Computed values

According to HISS, Mo2Co5Rh (space group Amm2) (remark: doubtful: it includes the strain energy of another functional's geometry) has a ΔE_mix vs. P63/mmc MoCo3 and P63/mmc MoRh3 of -149.9 meV per atom.